Calculated properties

PBEsol + Boltzmann transport with a constant mean free path run on Y2CuGe6 (Amm2), structure optimized with r2SCAN, axes chosen so that c > a > b (remark: the same calculation in r2SCAN missed its lab check) finished: 1/(e·abs(mean R_H)) at 295 K = 0.902 ×10²² cm⁻³, Hall mobility per nanometre of carrier mean free path (T = 295 K) = 2.86 cm² V⁻¹ s⁻¹
HSE06 hybrid DFT run on θ-Al2O3 (C2/m), F on O's site, charge 0, spin 1/2, on the O site with 3 Al at a mean 1.79 Å, about Cs symmetry, nucleus: Al with 6 O at 1.84 to 2.01 Å, 3.23 Å from the atom with the most spin, mean of 2 alike (remark: this charge is never the stable one) finished: atomic spin population (Voronoi partitioning) = 0.006 electrons, s-projected spin magnetization within the atom's PAW sphere = 0.003 electrons, p contribution to the site's PAW-sphere spin magnetisation = 0.003 electrons, d-projected spin magnetization within the atom's PAW sphere = 0.001 electrons
r2SCAN meta-GGA run on monoclinic HfO2, N_O, 3-fold Hf-coordinated O site, mean distance 2.08 Å, total magnetic moment 1 μB for q = +2 and 0 μB for q = +1, metastable configuration for q = +2 (remark: one charge is never the lowest (negative U)) finished: mass-weighted lattice relaxation ΔQ between the +2 and +1 charge states = 2.55 amu^½ Å, maximum displacement of any atom between the q = +2 and q = +1 geometries = 0.17 Å
DFT-LDA run on orthorhombic Pca2_1 ZrO2 with Y and Ge on 6.25% and 3.12% of the cation sites and compensating V_O on 1.56% of the O sites, stress-free, Zr29Y2GeO63 SQS supercell, one configuration finished: mean static k value at fixed strain = 27.3, static k value along the long a-axis at fixed strain = 21.8, static dielectric tensor component ε_22 at constant strain = 27.5, static dielectric constant along the polar c axis at fixed strain = 32.6
RPBE run on N at the coincidence interface of Cu(111) with Ti-terminated TiN(111), one solute atom per 0.66 nm², matched at 4:3 surface cells, rotated by 30°, TiN strained by -2.4% and -2.4% (remark: not checked against measurements; an idealized interface, with no sites tried inside the TiN) finished: E_seg at the most stable segregation site, relative to an interstitial site in bulk Cu (negative if bound) = -2.90 eV
ωB97M-V//r²SCAN+rVV10 run on N2H4 adsorbed on Si(100)-(2×1), with one F on each dimer atom, coverage 0.85 per nm², intact (remark: not checked against measurements) finished: binding energy to the surface (negative if bound) = -0.78 eV
r²SCAN-D4//ωB97X-D3(BJ) run on reaction WO2Br(g) → WOBr(g) + O(g) (remark: not checked against measurements) finished: bond cleavage energy at 0 K = 7.32 eV
r²SCAN ΔSCF on r²SCAN+rVV10 geometries run on clean CoSi2(111) surface with Si–Co–Si trilayer termination, surface Si atom (bonded to 3 Co and 2 Si, and to N of the adsorbate; 0.1 Å above the adsorbate-free surface's top heavy atom; one of 3 alike) beside intact adsorbed Hf(NMe2)4, adsorbate coverage of 0.91 per nm² (remark: its lab check passed, but had no case like this) finished: Si 2p3/2 XPS peak position on a Fermi-referenced binding-energy scale calibrated with one measured line = 99.36 eV, Si 2p3/2 binding energy shift relative to the substrate peak = -0.03 eV, Si 2p3/2 initial-state shift vs. the substrate line = -0.07 eV, final-state (screening) contribution to the Si 2p3/2 binding energy shift from the substrate line = 0.04 eV
RPBE//rev-vdW-DF2 run on CCCH2CH(O)CC adsorbed on the W(110) surface (remark: the same calculation in rev-vdW-DF2 missed its lab check) finished: E_form (ref. CH4(g), H2O(g), H2(g)) = 6.16 eV
r²SCAN molecular dynamics run on F-covered α-cristobalite SiO2(101) (4.9 F atoms/nm²), recoil ejection of O from the surface, kick 25° from the outward normal at a random open azimuth to the O atom, which has 2 O-Si bonds to the surface and lies 1.42 Å below the highest atom, 1.63 nm² cell at 0 K, one trajectory after a recoil of 14.03 eV finished: backward pull on the O atom 5.02 fs into the trajectory = 5.29 eV/Å, backward pull on the O atom 10.07 fs into the trajectory = 7.65 eV/Å, backward pull on the O atom 16.63 fs into the trajectory = 3.96 eV/Å, backward pull on the O atom 24.85 fs into the trajectory = 1.74 eV/Å, backward pull on the O atom 34.47 fs into the trajectory = 1.02 eV/Å, backward pull on the O atom 45.4 fs into the trajectory = 0.50 eV/Å
HSE06 (relaxed in HSE06) run on one Cl atom replacing one O atom in amorphous In-Ga-Zn oxide (In:Ga:Zn atomic ratio 1:1:2), averaged over sites, Fermi level at E_C, chemical potentials from ½Cl2 and ½O2 (remark: a learned potential made the glass; not checked against measurements; some of its traps are shallow in r2SCAN, and may ionise in a larger cell) finished: formation energy in charge state -1 = 3.17 eV
ωB97M-V//ωB97X-D3(BJ) run on gaseous GaF3(thf), name: trifluoro(tetrahydrofuran)gallium finished: cation total energy change from the neutral's equilibrium geometry to its own (a weakly bound complex of fragments) = -1.21 eV
transition-state theory on PBEsol with r²SCAN+rVV10's prefactor run on a single Al adatom on Al(111) with Ta in a quarter of its top layer (remark: not checked against measurements; the added element's arrangement is assumed; the prefactor is assumed, and may be tenfold off) finished: exchange frequency per pathway with a surface atom at 25 °C = 44000 s⁻¹, exchange frequency per pathway with a surface atom at 100 °C = 1.5e+06 s⁻¹, exchange frequency per pathway with a surface atom at 250 °C = 8.4e+07 s⁻¹, exchange frequency per pathway with a surface atom at 400 °C = 7.9e+08 s⁻¹
r²SCAN+rVV10 with PBEsol's Born charges and ε∞ run on rutile TiO2 supercell (8 formula units) with 1 S substituting for O, stress-free, space group Cm, the ideal rutile cell's axes a ≤ b, single domain at 0 K and fixed strain (remark: this method missed its lab check; the cell is polar, so this may be a frozen ferroelectric's response; undoped rutile TiO2 comes out much too soft) finished: dielectric constant along c between fields of ±1 MV/cm = 105, electric-field-induced polarisation in the c direction at 1 MV/cm = 9.21 μC cm⁻², energy storage density at 1 MV/cm along c = 4.63 J/cm³
r2SCAN meta-GGA run on AlN (P6_3mc), wurtzite, uniaxial tension along [2-1-10], all other stress components relaxed finished: Al-N bond length (most elongated bond of this type) under a tensile strain of 12.5% = 1.966 Å, Al-N bond length (most elongated bond of this type) under a tensile strain of 15% = 1.982 Å, Al-N bond length (most elongated bond of this type) under a tensile strain of 16.5% = 1.987 Å, Al-N bond length (most elongated bond of this type) under a tensile strain of 17% = 1.988 Å, Al-N bond length (most elongated bond of this type) under a tensile strain of 17.5% = 1.989 Å, Al-N bond length (most elongated bond of this type) under a tensile strain of 17.8% = 1.986 Å
HSE06 (partly with r²SCAN force constants) + T-matrix and Boltzmann transport run on wurtzite GaN (P63mc), Er on Ga's site, neutral, 1e20 defects/cm³ (remark: the same calculation in r2SCAN missed its lab check; from a small supercell, whose images affect the defect strongly) finished: avg. phonon-defect scattering rate (ΔM only, f = 1 THz) = 0.095 ns⁻¹, avg. phonon-defect scattering rate (ΔM only, f = 1.5 THz) = 0.57 ns⁻¹, avg. phonon-defect scattering rate (ΔM only, f = 2 THz) = 2.4 ns⁻¹, avg. phonon-defect scattering rate (ΔM only, f = 3 THz) = 37 ns⁻¹, avg. phonon-defect scattering rate (ΔM only, f = 4 THz) = 96 ns⁻¹, avg. phonon-defect scattering rate (ΔM only, f = 6 THz) = 32 ns⁻¹
HSE06 on r²SCAN geometries run on ZnTe (F-43m), slip by 1/6[11-2] on the (111) plane, glide set, n = 10×10²⁰ cm⁻³ (remark: not checked against measurements) finished: unstable stacking fault energy γ_usf with relaxation only normal to the slip plane = 593 mJ/m², γ-surface energy at the full slip vector, atoms relaxed only perpendicular to the slip plane = 21.3 mJ/m²
RPBE on r²SCAN geometries run on WSi2 (I4/mmm), neutral V_W, chemical-potential range limited by precipitation of the pure elements or by vacancies forming spontaneously, without other compounds as competing phases (remark: not checked against measurements; may not be converged with the cell's size) finished: formation energy under W-rich conditions = 2.83 eV, formation energy under Si-rich conditions = 1.92 eV
PBE0-D3(BJ) run on gaseous [GaMe3]2 finished: molecular dipole moment = 0.07 D, orbital energy of the HOMO = -7.45 eV, calculated HOMO-LUMO energy gap = 7.06 eV, zero-point correction = 568.3 kJ mol⁻¹, standard molar entropy at 298 K = 535 J/(mol K), harmonic frequency of the mode with the highest IR intensity = 638 cm⁻¹
r²SCAN-D4//PBE0-D3(BJ) run on gas-phase reaction Y(OEt)3 → Y(OH)(OEt)2 + C2H4 (remark: not checked against measurements) finished: reaction enthalpy at 298 K = 64.9 kJ mol⁻¹
r²SCAN+rVV10//rev-vdW-DF2 run on NbO2 (I41/a) (remark: not checked against measurements) finished: formation energy from the elements = -2.84 eV/atom; vs experiment: NbO2 (α, I41/a): formation enthalpy -795.3 kJ/mol (298 K)
scalar-relativistic MP2 run on neutral Ca atom interacting with a second neutral Ca atom in vacuum, state: lowest found, energy reference: free atoms (remark: not checked against measurements) finished: interaction energy at a separation of 0.6 Å = 537.2 eV, interaction energy at a separation of 0.7 Å = 337.8 eV, interaction energy at a separation of 0.8 Å = 209.8 eV, interaction energy at a separation of 0.9 Å = 134.0 eV, interaction energy at a separation of 1 Å = 92.53 eV, interaction energy at a separation of 1.1 Å = 66.76 eV
HSE06 on r²SCAN geometries run on amorphous In-Ga-Zn oxide (In:Ga:Zn = 1:3:2), Ga atom (bonded to 4 O at 1.82 to 1.85 Å), defect-free, quenched sample 4 (remark: such values missed their lab check; a learned potential made the glass) finished: C_Q(⁷¹Ga) = -12.3 MHz
PBEsol ΔSCF on r²SCAN+rVV10 geometries run on bare MgO(100), C atom (bonded to 3 H and Si; one of 3 alike) of intact adsorbed SiMe3Cl, coverage 0.71 per nm² (remark: its lab check passed, but had no case like this; at best metastable, as a reacted form is lower) finished: E_B(C 1s) (adsorbate-free surface E_vac = 0, calibrated to one experimental line) = 289.40 eV